Simulation summary

compound, symmetry, system, functional, average outward relaxation of the first-neighbor shell around the defect [angstrom], largest atomic shift in the host crystal [angstrom]
cubic BaSnO3, Pm-3m, "neutral Sn vacancy, 40-atom cell", DFT (PBEsol), 0.095, 0.126